Simulation summary

1. clean (111) surface of copper, C atom (bonded to 3 F and C; one of 2 alike) of intact adsorbed hexafluoroacetylacetone (enol), coverage = 1.14/nm2: r2SCAN+rVV10 shortest bond length C-F 1.34 Å, longest bond length C-F 1.35 Å, bond length C-C 1.52 Å, height above the adsorbate-free surface's top heavy atom 3.0 Å
2. Ru(0001), with a quarter layer of O in hcp hollows (2×2), C atom (bonded to 3 F and C) of intact adsorbed CF3COOH, coverage 0.99 per nm²: r2SCAN+rVV10 shortest bond length C-F 1.33 Å, longest bond length C-F 1.34 Å, bond length C-C 1.54 Å, height above the adsorbate-free surface's top heavy atom 3.3 Å
3. bare m-HfO2(-111) surface, C atom (bonded to 4 F) of intact adsorbed CF4, coverage = 0.76/nm2: r2SCAN+rVV10 shortest bond length C-F 1.31 Å, longest bond length C-F 1.35 Å, height above the adsorbate-free surface's top heavy atom 2.1 Å
4. pristine TiN(100), C atom (bonded to 3 F and C; one of 2 alike) of intact adsorbed hexafluoroacetylacetone (enol), coverage = 0.86/nm2: r2SCAN+rVV10 (remark: at best metastable, as a reacted form is lower) shortest bond length C-F 1.35 Å, longest bond length C-F 1.37 Å, bond length C-C 1.50 Å, height above the adsorbate-free surface's top heavy atom 3.1 Å